{"formula": "GeSe3Te3Y8", "sg": "R-3m, rhombohedral", "case": "I_Te defect, 1 in 6", "xc": "r²SCAN+D3(BJ)", "remark": "doubtful: it includes the strain energy of another functional's geometry", "substitution energy E_sub [eV]": 1.1}
{"formula": "hexagonal GePd2", "sg": "P-62m, hexagonal", "case": "Pb_Pd defect (11-fold site), 5.56% Pb", "xc": "r²SCAN+SOC", "DOS within ~0.4 eV of EF [states/eV per atom]": 0.249}
{"formula": "Ni3Sn", "sg": "P63/mmc", "case": "Ga substituting for Sn, 1 in 6", "xc": "MACE-MPA-0 (machine-learned potential)", "substitution energy E_sub [eV]": -0.3}
{"formula": "S4Te4VW3", "sg": "P3m1, trigonal", "case": "Se_Te defect (site 2 of 4), 1 in 16", "xc": "LDA", "remark": "doubtful: it includes the strain energy of another functional's geometry", "substitution energy E_sub [eV]": -0.9}